Simulation summary

With DFT-HSE06, we obtain for Ba3CaSe4 (Cmmm) a calculated band gap of 2.8 eV. Calculations on the (100) surface of Mg2CdZn2Te5 (I-4m2) (6.7 Å film) with DFT-r2SCAN yield a calculated band gap of 2.0 eV.